r2SCAN+rVV10 run on Cd2Ag3Cl8 (space group C2/m) finished: net magnetization = 0.00 μB per atom
r2SCAN+rVV10 run on PuBr3·6H2O (space group P2/c) finished: net magnetization = 0.23 μB per atom